Relaxed structures from a DFT study of adsorbed atomic Cl on the (111) surface of Ir (Fm-3m); unreconstructed, with the B step (close-packed, with a triangular microfacet), on the vicinal (332) surface with terraces 12.5 Å wide, one Cl per 8.1 Å of step

They can include metastable forms, forms that only their symmetry keeps from distorting, and reference structures, such as a clean host or a free molecule. Many lattices were held, and may come from another functional.

A slab (1 Cl and 81 Ir atoms), relaxed in PBEsol with the first 39 atoms held:
82
Lattice="8.1361 0 0 0 12.7206 0 0 0 24.6" pbc="T T F"
Ir 1.356 8.095 5.485
Ir 4.068 8.095 5.485
Ir 6.78 8.095 5.485
Ir 0 10.408 5.894
Ir 2.712 10.408 5.894
Ir 5.424 10.408 5.894
Ir 1.356 0 6.303
Ir 4.068 0 6.303
Ir 6.78 0 6.303
Ir 0 2.313 6.711
Ir 2.712 2.313 6.711
Ir 5.424 2.313 6.711
Ir 1.356 4.626 7.12
Ir 4.068 4.626 7.12
Ir 6.78 4.626 7.12
Ir 0 6.939 7.529
Ir 2.712 6.939 7.529
Ir 5.424 6.939 7.529
Ir 1.356 9.251 7.938
Ir 4.068 9.251 7.938
Ir 6.78 9.251 7.938
Ir 0 11.564 8.347
Ir 2.712 11.564 8.347
Ir 5.424 11.564 8.347
Ir 1.356 1.156 8.756
Ir 4.068 1.156 8.756
Ir 6.78 1.156 8.756
Ir 0 3.469 9.165
Ir 2.712 3.469 9.165
Ir 5.424 3.469 9.165
Ir 1.356 5.782 9.573
Ir 4.068 5.782 9.573
Ir 6.78 5.782 9.573
Ir 0 8.095 9.982
Ir 2.712 8.095 9.982
Ir 5.424 8.095 9.982
Ir 1.356 10.408 10.391
Ir 4.068 10.408 10.391
Ir 6.78 10.408 10.391
Ir 2.718 12.716 10.782
Ir 5.424 12.715 10.775
Ir 8.131 12.716 10.782
Ir 1.356 2.312 11.198
Ir 4.071 2.311 11.204
Ir 6.777 2.311 11.204
Ir -0.001 4.608 11.619
Ir 2.713 4.608 11.619
Ir 5.424 4.609 11.622
Ir 1.356 6.904 12.017
Ir 4.068 6.902 12.022
Ir 6.781 6.902 12.022
Ir 2.714 9.242 12.428
Ir 5.424 9.234 12.414
Ir 8.134 9.242 12.428
Ir 4.059 11.542 12.838
Ir 6.789 11.542 12.838
Ir 1.356 11.554 12.808
Ir 0.012 1.119 13.22
Ir 2.7 1.119 13.22
Ir 5.424 1.119 13.2
Ir 1.356 3.448 13.619
Ir 4.069 3.449 13.619
Ir 6.779 3.449 13.619
Ir 2.713 5.823 14.139
Ir 5.424 5.828 14.144
Ir 8.135 5.823 14.139
Ir 1.356 8.088 14.404
Ir 4.076 8.106 14.42
Ir 6.772 8.106 14.42
Ir 5.424 10.396 14.82
Ir 2.731 10.386 14.853
Ir 8.117 10.386 14.853
Ir 4.097 0.02 15.22
Ir 6.752 0.02 15.22
Ir 1.356 0.015 15.264
Ir 2.72 2.29 15.623
Ir 5.424 2.283 15.621
Ir 8.128 2.29 15.623
Ir 1.356 4.504 15.978
Ir 4.066 4.506 15.976
Ir 6.782 4.506 15.976
Cl 1.356 10.859 16.858

A slab (1 Cl and 81 Ir atoms), relaxed in PBEsol with the first 39 atoms held:
82
Lattice="8.1361 0 0 0 12.7206 0 0 0 24.6" pbc="T T F"
Ir 1.356 8.095 5.485
Ir 4.068 8.095 5.485
Ir 6.78 8.095 5.485
Ir 0 10.408 5.894
Ir 2.712 10.408 5.894
Ir 5.424 10.408 5.894
Ir 1.356 0 6.303
Ir 4.068 0 6.303
Ir 6.78 0 6.303
Ir 0 2.313 6.711
Ir 2.712 2.313 6.711
Ir 5.424 2.313 6.711
Ir 1.356 4.626 7.12
Ir 4.068 4.626 7.12
Ir 6.78 4.626 7.12
Ir 0 6.939 7.529
Ir 2.712 6.939 7.529
Ir 5.424 6.939 7.529
Ir 1.356 9.251 7.938
Ir 4.068 9.251 7.938
Ir 6.78 9.251 7.938
Ir 0 11.564 8.347
Ir 2.712 11.564 8.347
Ir 5.424 11.564 8.347
Ir 1.356 1.156 8.756
Ir 4.068 1.156 8.756
Ir 6.78 1.156 8.756
Ir 0 3.469 9.165
Ir 2.712 3.469 9.165
Ir 5.424 3.469 9.165
Ir 1.356 5.782 9.573
Ir 4.068 5.782 9.573
Ir 6.78 5.782 9.573
Ir 0 8.095 9.982
Ir 2.712 8.095 9.982
Ir 5.424 8.095 9.982
Ir 1.356 10.408 10.391
Ir 4.068 10.408 10.391
Ir 6.78 10.408 10.391
Ir 0 12.715 10.776
Ir 2.715 12.718 10.784
Ir 5.421 12.718 10.784
Ir 1.359 2.311 11.203
Ir 4.068 2.326 11.189
Ir 6.777 2.311 11.203
Ir 0 4.611 11.62
Ir 2.711 4.609 11.624
Ir 5.425 4.609 11.624
Ir 1.354 6.904 12.02
Ir 4.068 6.899 12.022
Ir 6.782 6.904 12.02
Ir 0 9.248 12.448
Ir 2.711 9.234 12.413
Ir 5.425 9.234 12.413
Ir 1.352 11.552 12.824
Ir 4.068 11.553 12.822
Ir 6.784 11.552 12.824
Ir 0 1.124 13.206
Ir 2.698 1.109 13.234
Ir 5.439 1.109 13.234
Ir 1.357 3.446 13.618
Ir 4.068 3.441 13.614
Ir 6.779 3.446 13.618
Ir 0 5.822 14.136
Ir 2.713 5.826 14.139
Ir 5.423 5.826 14.139
Ir 1.366 8.103 14.42
Ir 4.068 8.107 14.42
Ir 6.77 8.103 14.42
Ir 0 10.35 14.833
Ir 2.739 10.384 14.813
Ir 5.397 10.384 14.813
Ir 4.068 12.718 15.227
Ir 1.399 0.019 15.253
Ir 6.737 0.019 15.253
Ir 0 2.317 15.622
Ir 2.722 2.292 15.626
Ir 5.414 2.292 15.626
Ir 1.36 4.514 15.977
Ir 4.068 4.51 15.976
Ir 6.776 4.514 15.977
Cl 0 11.644 16.941

A slab (1 Cl and 81 Ir atoms), relaxed in PBEsol with the first 39 atoms held:
82
Lattice="8.1361 0 0 0 12.7206 0 0 0 24.6" pbc="T T F"
Ir 1.356 8.095 5.485
Ir 4.068 8.095 5.485
Ir 6.78 8.095 5.485
Ir 0 10.408 5.894
Ir 2.712 10.408 5.894
Ir 5.424 10.408 5.894
Ir 1.356 0 6.303
Ir 4.068 0 6.303
Ir 6.78 0 6.303
Ir 0 2.313 6.711
Ir 2.712 2.313 6.711
Ir 5.424 2.313 6.711
Ir 1.356 4.626 7.12
Ir 4.068 4.626 7.12
Ir 6.78 4.626 7.12
Ir 0 6.939 7.529
Ir 2.712 6.939 7.529
Ir 5.424 6.939 7.529
Ir 1.356 9.251 7.938
Ir 4.068 9.251 7.938
Ir 6.78 9.251 7.938
Ir 0 11.564 8.347
Ir 2.712 11.564 8.347
Ir 5.424 11.564 8.347
Ir 1.356 1.156 8.756
Ir 4.068 1.156 8.756
Ir 6.78 1.156 8.756
Ir 0 3.469 9.165
Ir 2.712 3.469 9.165
Ir 5.424 3.469 9.165
Ir 1.356 5.782 9.573
Ir 4.068 5.782 9.573
Ir 6.78 5.782 9.573
Ir 0 8.095 9.982
Ir 2.712 8.095 9.982
Ir 5.424 8.095 9.982
Ir 1.356 10.408 10.391
Ir 4.068 10.408 10.391
Ir 6.78 10.408 10.391
Ir 2.713 12.716 10.78
Ir 5.424 12.714 10.778
Ir 8.135 12.716 10.78
Ir 1.356 2.308 11.201
Ir 4.069 2.311 11.2
Ir 6.779 2.311 11.2
Ir 2.718 4.61 11.627
Ir 5.424 4.611 11.626
Ir 8.13 4.61 11.627
Ir 1.356 6.9 12.022
Ir 4.069 6.904 12.026
Ir 6.779 6.904 12.026
Ir 0 9.23 12.413
Ir 2.712 9.23 12.413
Ir 5.424 9.232 12.415
Ir 1.356 11.553 12.819
Ir 4.067 11.55 12.824
Ir 6.781 11.55 12.824
Ir 0 1.131 13.229
Ir 2.712 1.131 13.229
Ir 5.424 1.119 13.206
Ir 4.061 3.428 13.625
Ir 6.787 3.428 13.625
Ir 1.356 3.454 13.615
Ir 5.424 5.828 14.125
Ir 0.01 5.817 14.156
Ir 2.702 5.817 14.156
Ir 1.356 8.115 14.421
Ir 4.067 8.114 14.421
Ir 6.781 8.114 14.421
Ir -0.001 10.393 14.818
Ir 2.713 10.393 14.818
Ir 5.424 10.396 14.82
Ir 1.356 12.682 15.214
Ir 4.074 12.697 15.225
Ir 6.775 12.697 15.225
Ir 2.732 2.244 15.65
Ir 8.116 2.244 15.65
Ir 5.424 2.258 15.623
Ir 1.356 4.535 16.005
Ir 4.105 4.506 15.961
Ir 6.743 4.506 15.961
Cl 1.356 2.853 17.71

A slab (1 Cl and 81 Ir atoms), relaxed in PBEsol with the first 39 atoms held:
82
Lattice="8.1361 0 0 0 12.7206 0 0 0 24.6" pbc="T T F"
Ir 1.356 8.095 5.485
Ir 4.068 8.095 5.485
Ir 6.78 8.095 5.485
Ir 0 10.408 5.894
Ir 2.712 10.408 5.894
Ir 5.424 10.408 5.894
Ir 1.356 0 6.303
Ir 4.068 0 6.303
Ir 6.78 0 6.303
Ir 0 2.313 6.711
Ir 2.712 2.313 6.711
Ir 5.424 2.313 6.711
Ir 1.356 4.626 7.12
Ir 4.068 4.626 7.12
Ir 6.78 4.626 7.12
Ir 0 6.939 7.529
Ir 2.712 6.939 7.529
Ir 5.424 6.939 7.529
Ir 1.356 9.251 7.938
Ir 4.068 9.251 7.938
Ir 6.78 9.251 7.938
Ir 0 11.564 8.347
Ir 2.712 11.564 8.347
Ir 5.424 11.564 8.347
Ir 1.356 1.156 8.756
Ir 4.068 1.156 8.756
Ir 6.78 1.156 8.756
Ir 0 3.469 9.165
Ir 2.712 3.469 9.165
Ir 5.424 3.469 9.165
Ir 1.356 5.782 9.573
Ir 4.068 5.782 9.573
Ir 6.78 5.782 9.573
Ir 0 8.095 9.982
Ir 2.712 8.095 9.982
Ir 5.424 8.095 9.982
Ir 1.356 10.408 10.391
Ir 4.068 10.408 10.391
Ir 6.78 10.408 10.391
Ir 0 12.711 10.782
Ir 2.712 12.711 10.782
Ir 5.424 12.709 10.783
Ir 1.356 2.306 11.191
Ir 4.069 2.308 11.197
Ir 6.779 2.308 11.197
Ir 2.715 4.601 11.606
Ir 5.424 4.611 11.615
Ir 8.134 4.601 11.606
Ir 1.356 6.902 12.03
Ir 4.066 6.907 12.018
Ir 6.782 6.907 12.018
Ir 0.016 9.224 12.445
Ir 2.696 9.224 12.445
Ir 5.424 9.238 12.411
Ir 4.061 11.546 12.828
Ir 6.787 11.546 12.828
Ir 1.356 11.557 12.835
Ir 0 1.13 13.214
Ir 2.712 1.13 13.214
Ir 5.424 1.119 13.208
Ir 4.067 3.441 13.613
Ir 6.781 3.441 13.613
Ir 1.356 3.466 13.625
Ir 2.744 5.788 14.061
Ir 5.424 5.843 14.146
Ir 8.104 5.788 14.061
Ir 4.084 8.123 14.42
Ir 6.764 8.123 14.42
Ir 1.356 8.063 14.525
Ir 0.002 10.411 14.832
Ir 2.71 10.411 14.832
Ir 5.424 10.412 14.826
Ir 1.356 0.01 15.234
Ir 4.069 0 15.227
Ir 6.779 0 15.227
Ir 0.02 2.313 15.622
Ir 2.692 2.313 15.622
Ir 5.424 2.27 15.62
Ir 4.096 4.5 15.965
Ir 6.752 4.5 15.965
Ir 1.356 4.613 16.009
Cl 1.356 6.906 16.727

A slab (1 Cl and 81 Ir atoms), relaxed in PBEsol with the first 39 atoms held:
82
Lattice="8.1361 0 0 0 12.7206 0 0 0 24.6" pbc="T T F"
Ir 1.356 8.095 5.485
Ir 4.068 8.095 5.485
Ir 6.78 8.095 5.485
Ir 0 10.408 5.894
Ir 2.712 10.408 5.894
Ir 5.424 10.408 5.894
Ir 1.356 0 6.303
Ir 4.068 0 6.303
Ir 6.78 0 6.303
Ir 0 2.313 6.711
Ir 2.712 2.313 6.711
Ir 5.424 2.313 6.711
Ir 1.356 4.626 7.12
Ir 4.068 4.626 7.12
Ir 6.78 4.626 7.12
Ir 0 6.939 7.529
Ir 2.712 6.939 7.529
Ir 5.424 6.939 7.529
Ir 1.356 9.251 7.938
Ir 4.068 9.251 7.938
Ir 6.78 9.251 7.938
Ir 0 11.564 8.347
Ir 2.712 11.564 8.347
Ir 5.424 11.564 8.347
Ir 1.356 1.156 8.756
Ir 4.068 1.156 8.756
Ir 6.78 1.156 8.756
Ir 0 3.469 9.165
Ir 2.712 3.469 9.165
Ir 5.424 3.469 9.165
Ir 1.356 5.782 9.573
Ir 4.068 5.782 9.573
Ir 6.78 5.782 9.573
Ir 0 8.095 9.982
Ir 2.712 8.095 9.982
Ir 5.424 8.095 9.982
Ir 1.356 10.408 10.391
Ir 4.068 10.408 10.391
Ir 6.78 10.408 10.391
Ir 0 12.714 10.779
Ir 2.712 12.714 10.781
Ir 5.424 12.714 10.779
Ir 1.355 2.304 11.182
Ir 4.07 2.304 11.182
Ir 6.78 2.313 11.198
Ir 0 4.61 11.623
Ir 2.712 4.598 11.621
Ir 5.424 4.61 11.623
Ir 1.356 6.903 12.029
Ir 4.068 6.903 12.029
Ir 6.78 6.899 12.04
Ir 0 9.236 12.417
Ir 2.712 9.235 12.417
Ir 5.424 9.236 12.417
Ir 1.356 11.555 12.825
Ir 4.068 11.555 12.825
Ir 6.78 11.554 12.823
Ir 0.002 1.13 13.208
Ir 2.712 1.139 13.199
Ir 5.423 1.13 13.208
Ir 6.78 3.444 13.617
Ir 1.357 3.463 13.643
Ir 4.068 3.463 13.643
Ir 0.009 5.82 14.144
Ir 2.712 5.811 14.102
Ir 5.415 5.82 14.144
Ir 1.354 8.119 14.422
Ir 4.07 8.119 14.422
Ir 6.78 8.122 14.426
Ir 0.001 10.404 14.822
Ir 2.712 10.399 14.82
Ir 5.423 10.404 14.822
Ir 6.78 0.007 15.222
Ir 1.354 12.715 15.222
Ir 4.07 12.715 15.222
Ir 2.712 2.249 15.606
Ir 0.01 2.269 15.62
Ir 5.414 2.269 15.62
Ir 1.318 4.515 16.043
Ir 4.106 4.515 16.043
Ir 6.78 4.485 15.975
Cl 2.712 5.197 17.801

A slab (1 Cl and 81 Ir atoms), relaxed in PBEsol with the first 39 atoms held:
82
Lattice="8.1361 0 0 0 12.7206 0 0 0 24.6" pbc="T T F"
Ir 1.356 8.095 5.485
Ir 4.068 8.095 5.485
Ir 6.78 8.095 5.485
Ir 0 10.408 5.894
Ir 2.712 10.408 5.894
Ir 5.424 10.408 5.894
Ir 1.356 0 6.303
Ir 4.068 0 6.303
Ir 6.78 0 6.303
Ir 0 2.313 6.711
Ir 2.712 2.313 6.711
Ir 5.424 2.313 6.711
Ir 1.356 4.626 7.12
Ir 4.068 4.626 7.12
Ir 6.78 4.626 7.12
Ir 0 6.939 7.529
Ir 2.712 6.939 7.529
Ir 5.424 6.939 7.529
Ir 1.356 9.251 7.938
Ir 4.068 9.251 7.938
Ir 6.78 9.251 7.938
Ir 0 11.564 8.347
Ir 2.712 11.564 8.347
Ir 5.424 11.564 8.347
Ir 1.356 1.156 8.756
Ir 4.068 1.156 8.756
Ir 6.78 1.156 8.756
Ir 0 3.469 9.165
Ir 2.712 3.469 9.165
Ir 5.424 3.469 9.165
Ir 1.356 5.782 9.573
Ir 4.068 5.782 9.573
Ir 6.78 5.782 9.573
Ir 0 8.095 9.982
Ir 2.712 8.095 9.982
Ir 5.424 8.095 9.982
Ir 1.356 10.408 10.391
Ir 4.068 10.408 10.391
Ir 6.78 10.408 10.391
Ir -0.001 12.714 10.78
Ir 2.713 12.714 10.78
Ir 5.424 12.715 10.779
Ir 1.356 2.293 11.165
Ir 4.067 2.313 11.198
Ir 6.781 2.313 11.198
Ir 0.003 4.604 11.622
Ir 2.709 4.604 11.622
Ir 5.424 4.611 11.621
Ir 1.356 6.901 12.027
Ir 4.064 6.898 12.037
Ir 6.784 6.898 12.037
Ir 2.713 9.235 12.418
Ir 5.424 9.234 12.416
Ir 8.135 9.235 12.418
Ir 1.356 11.557 12.829
Ir 4.067 11.554 12.825
Ir 6.781 11.554 12.825
Ir 0.004 1.135 13.206
Ir 2.708 1.135 13.206
Ir 5.424 1.127 13.205
Ir 4.068 3.45 13.622
Ir 6.78 3.45 13.622
Ir 1.356 3.468 13.644
Ir 0.006 5.809 14.145
Ir 2.706 5.809 14.145
Ir 5.424 5.836 14.153
Ir 1.356 8.117 14.421
Ir 4.069 8.123 14.426
Ir 6.779 8.123 14.426
Ir 0.001 10.402 14.822
Ir 2.711 10.402 14.822
Ir 5.424 10.409 14.822
Ir 4.067 0.004 15.223
Ir 6.781 0.004 15.223
Ir 1.356 12.716 15.224
Ir 0.011 2.279 15.615
Ir 2.701 2.279 15.615
Ir 5.424 2.261 15.621
Ir 4.1 4.489 15.979
Ir 6.748 4.489 15.979
Ir 1.356 4.523 16.061
Cl 1.356 5.326 18.152

A slab (1 Cl and 81 Ir atoms), relaxed in PBEsol with the first 39 atoms held:
82
Lattice="8.1361 0 0 0 12.7206 0 0 0 24.6" pbc="T T F"
Ir 1.356 8.095 5.485
Ir 4.068 8.095 5.485
Ir 6.78 8.095 5.485
Ir 0 10.408 5.894
Ir 2.712 10.408 5.894
Ir 5.424 10.408 5.894
Ir 1.356 0 6.303
Ir 4.068 0 6.303
Ir 6.78 0 6.303
Ir 0 2.313 6.711
Ir 2.712 2.313 6.711
Ir 5.424 2.313 6.711
Ir 1.356 4.626 7.12
Ir 4.068 4.626 7.12
Ir 6.78 4.626 7.12
Ir 0 6.939 7.529
Ir 2.712 6.939 7.529
Ir 5.424 6.939 7.529
Ir 1.356 9.251 7.938
Ir 4.068 9.251 7.938
Ir 6.78 9.251 7.938
Ir 0 11.564 8.347
Ir 2.712 11.564 8.347
Ir 5.424 11.564 8.347
Ir 1.356 1.156 8.756
Ir 4.068 1.156 8.756
Ir 6.78 1.156 8.756
Ir 0 3.469 9.165
Ir 2.712 3.469 9.165
Ir 5.424 3.469 9.165
Ir 1.356 5.782 9.573
Ir 4.068 5.782 9.573
Ir 6.78 5.782 9.573
Ir 0 8.095 9.982
Ir 2.712 8.095 9.982
Ir 5.424 8.095 9.982
Ir 1.356 10.408 10.391
Ir 4.068 10.408 10.391
Ir 6.78 10.408 10.391
Ir 0 12.715 10.782
Ir 2.712 12.715 10.779
Ir 5.424 12.715 10.779
Ir 1.357 2.305 11.183
Ir 4.068 2.314 11.199
Ir 6.779 2.305 11.183
Ir 0 4.599 11.623
Ir 2.712 4.611 11.624
Ir 5.424 4.611 11.624
Ir 1.356 6.903 12.029
Ir 4.068 6.9 12.041
Ir 6.78 6.903 12.029
Ir 0 9.236 12.416
Ir 2.712 9.237 12.417
Ir 5.424 9.237 12.417
Ir 1.356 11.557 12.825
Ir 4.068 11.555 12.823
Ir 6.78 11.557 12.825
Ir 0 1.141 13.2
Ir 2.711 1.131 13.21
Ir 5.426 1.131 13.21
Ir 4.068 3.444 13.619
Ir 1.356 3.464 13.645
Ir 6.78 3.464 13.645
Ir 0 5.813 14.104
Ir 2.705 5.822 14.146
Ir 5.432 5.822 14.146
Ir 1.358 8.12 14.422
Ir 4.068 8.125 14.427
Ir 6.779 8.12 14.422
Ir 0 10.4 14.819
Ir 2.712 10.406 14.822
Ir 5.425 10.406 14.822
Ir 4.068 0.008 15.223
Ir 1.358 12.717 15.223
Ir 6.779 12.717 15.223
Ir 0 2.252 15.609
Ir 2.701 2.271 15.622
Ir 5.435 2.271 15.622
Ir 1.393 4.518 16.045
Ir 4.068 4.485 15.977
Ir 6.743 4.518 16.045
Cl 0 5.236 17.789

A slab (1 Cl and 81 Ir atoms), relaxed in PBEsol with the first 39 atoms held:
82
Lattice="8.1361 0 0 0 12.7206 0 0 0 24.6" pbc="T T F"
Ir 1.356 8.095 5.485
Ir 4.068 8.095 5.485
Ir 6.78 8.095 5.485
Ir 0 10.408 5.894
Ir 2.712 10.408 5.894
Ir 5.424 10.408 5.894
Ir 1.356 0 6.303
Ir 4.068 0 6.303
Ir 6.78 0 6.303
Ir 0 2.313 6.711
Ir 2.712 2.313 6.711
Ir 5.424 2.313 6.711
Ir 1.356 4.626 7.12
Ir 4.068 4.626 7.12
Ir 6.78 4.626 7.12
Ir 0 6.939 7.529
Ir 2.712 6.939 7.529
Ir 5.424 6.939 7.529
Ir 1.356 9.251 7.938
Ir 4.068 9.251 7.938
Ir 6.78 9.251 7.938
Ir 0 11.564 8.347
Ir 2.712 11.564 8.347
Ir 5.424 11.564 8.347
Ir 1.356 1.156 8.756
Ir 4.068 1.156 8.756
Ir 6.78 1.156 8.756
Ir 0 3.469 9.165
Ir 2.712 3.469 9.165
Ir 5.424 3.469 9.165
Ir 1.356 5.782 9.573
Ir 4.068 5.782 9.573
Ir 6.78 5.782 9.573
Ir 0 8.095 9.982
Ir 2.712 8.095 9.982
Ir 5.424 8.095 9.982
Ir 1.356 10.408 10.391
Ir 4.068 10.408 10.391
Ir 6.78 10.408 10.391
Ir 5.424 0.006 10.766
Ir 2.716 12.713 10.78
Ir 8.132 12.713 10.78
Ir 1.356 2.314 11.196
Ir 4.068 2.313 11.203
Ir 6.78 2.313 11.203
Ir 0.003 4.613 11.617
Ir 2.709 4.613 11.617
Ir 5.424 4.61 11.618
Ir 4.067 6.902 12.023
Ir 6.781 6.902 12.023
Ir 1.356 6.918 12.058
Ir 0.001 9.24 12.415
Ir 2.711 9.24 12.415
Ir 5.424 9.235 12.408
Ir 1.356 11.555 12.824
Ir 4.053 11.539 12.851
Ir 6.795 11.539 12.851
Ir 0 1.127 13.204
Ir 2.712 1.127 13.204
Ir 5.424 1.118 13.199
Ir 1.356 3.446 13.618
Ir 4.069 3.449 13.62
Ir 6.779 3.449 13.62
Ir 2.719 5.815 14.144
Ir 5.424 5.813 14.14
Ir 8.129 5.815 14.144
Ir 1.356 8.076 14.424
Ir 4.096 8.101 14.415
Ir 6.752 8.101 14.415
Ir 5.424 10.402 14.821
Ir 2.755 10.427 14.851
Ir 8.093 10.427 14.851
Ir 1.356 0.043 15.221
Ir 4.074 0.016 15.226
Ir 6.775 0.016 15.226
Ir 2.719 2.281 15.624
Ir 5.424 2.277 15.622
Ir 8.129 2.281 15.624
Ir 1.356 4.497 15.981
Ir 4.066 4.502 15.983
Ir 6.782 4.502 15.983
Cl 1.356 9.386 16.561
